First-principles data

| Compound | Space group | System | Method | Remark | Surface energy per unit area [J/m2] |
|---|---|---|---|---|---|
| CdSnAsSb | Cc | (010) surface, 4.5 Å film | r2SCAN | - | 0.42 |
| SrRuNiSi2 | I-4m2 | (100) surface, 4.0 Å film | MACE-MPA-0 (machine-learned potential) | - | 1.31 |
| silver zinc vanadium oxide (AgZnVO4) | I-4 | (100) slab, d_slab = 7.6 Å | HISS | doubtful: it includes the strain energy of another functional's geometry | 0.47 |
| Ti3Nb2Ru5 intermetallic | P4/mmm | (101) slab, d_slab = 6.0 Å | HISS | doubtful: it includes the strain energy of another functional's geometry | 3.26 |
| strontium indium germanide (Sr3In4Ge2) | C2/m | (110) slab, d_slab = 4.3 Å | r2SCAN | - | 0.68 |
| calcium platinum phosphide (CaPtP) | P-6m2 | (11-20) slab, d_slab = 4.0 Å | vdW-DF | doubtful: it includes the strain energy of another functional's geometry | 1.10 |
| Mg5HfAu6 intermetallic | C2/m | (100) slab, d_slab = 20.9 Å | r2SCAN | - | 0.89 |
| TaW2Mo8 intermetallic | C2/m | (110) slab, d_slab = 12.4 Å | MACE-MPA-0 (machine-learned potential) | - | 3.27 |
| RhPtCu4 intermetallic | P4/mmm | (110) slab, d_slab = 7.7 Å | PBEsol | - | 2.06 |
| WIr2Ga | P4/mmm | (110) surface, 10.0 Å film | r2SCAN+SOC | doubtful: it includes the strain energy of another functional's geometry | 2.62 |
| Rh2PtIn intermetallic | I4/mmm | (100) slab, d_slab = 8.0 Å | r2SCAN+SOC | doubtful: it includes the strain energy of another functional's geometry | 1.78 |
| MgScIrNi intermetallic | F-43m | (110) slab, d_slab = 8.8 Å | vdW-DF3-opt2 | doubtful: it includes the strain energy of another functional's geometry | 1.71 |
| Sc6GeTe5 (010) | C2/m | d_slab = 6.1 Å | r2SCAN | - | 0.66 |
| zirconium indium nitride (Zr4In2N) | I4_1/amd | (001) slab, d_slab = 13.8 Å | r2SCAN+D3(BJ)-ATM+SOC | doubtful: it includes the strain energy of another functional's geometry | 1.35 |
| Sr2Pt2Al3 intermetallic | C2/m | (100) slab, d_slab = 14.6 Å | HSE06 | doubtful: it includes the strain energy of another functional's geometry | 1.04 |
| Pd4CuSn intermetallic | C2/m | (010) slab, d_slab = 8.6 Å | LDA | doubtful: it includes the strain energy of another functional's geometry | 2.03 |